{"formula": "Ge1 Te1", "case": "two-dimensional (2D) nanosheet, under an in-plane biaxial strain of +1.5%", "xc": "PBEsol", "ionization potential (IP) [eV]": 4.28}
{"formula": "ordered SnS0.5Se0.5", "case": "two-dimensional (2D) nanosheet", "xc": "LDA", "remark": "doubtful: the k-points may have missed a band edge, or a crossing of bands", "ionization potential (IP) [eV]": 4.48}
{"formula": "Hf1 S2 Se2 Sn1", "case": "two-dimensional (2D) nanosheet", "xc": "HSE06", "ionization potential (IP) [eV]": 6.54}
{"formula": "ordered W0.5Mo0.5S2", "case": "two-dimensional (2D) nanosheet, under an in-plane biaxial strain of +0.75%", "xc": "PBEsol+SOC", "ionization potential (IP) [eV]": 5.72}
{"formula": "ScTeCl", "case": "sheet, on the lattice of GaTeCl", "xc": "HSE06", "ionization potential (IP) [eV]": 7.73}
{"formula": "Br1 Ge2 P1", "case": "two-dimensional (2D) nanosheet, under an in-plane biaxial strain of -2%", "xc": "PBEsol", "ionization potential (IP) [eV]": 5.14}
{"formula": "Bi1 Sb1 Te3", "case": "two-dimensional (2D) nanosheet, under an in-plane biaxial strain of +4.5%", "xc": "PBE", "ionization potential (IP) [eV]": 5.44}
{"formula": "CdMnCl4", "case": "sheet, +3.6% biaxial strain in its plane", "xc": "PBEsol+U", "ionization potential (IP) [eV]": 7.48}
{"formula": "BiSbSeTe2", "case": "sheet", "xc": "PBE", "ionization potential (IP) [eV]": 5.20}
{"formula": "GaSe", "case": "sheet", "xc": "PBE0@PBE", "ionization potential (IP) [eV]": 6.61}
{"formula": "Cd1 O4 Sn3", "case": "two-dimensional (2D) nanosheet, in-plane uniaxial ε = -2%, ⊥ shortest lattice translation", "xc": "PBEsol", "remark": "doubtful", "ionization potential (IP) [eV]": 4.49}
{"formula": "Ge2 In1 S5 Sb1", "case": "two-dimensional (2D) nanosheet", "xc": "PBEsol", "remark": "doubtful", "ionization potential (IP) [eV]": 5.57}
{"formula": "AuGaBr4", "case": "sheet, on the lattice of AgGaBr4", "xc": "PBE", "ionization potential (IP) [eV]": 5.50}
{"formula": "PtS2", "case": "sheet, on the lattice of PtSe2", "xc": "PBEsol", "ionization potential (IP) [eV]": 6.22}
{"formula": "Ge1 I2 La1 Sc1", "case": "two-dimensional (2D) nanosheet", "xc": "HSE03", "remark": "doubtful", "ionization potential (IP) [eV]": 4.76}
{"formula": "GeBiSbSe4", "case": "sheet", "xc": "MS2", "ionization potential (IP) [eV]": 5.67}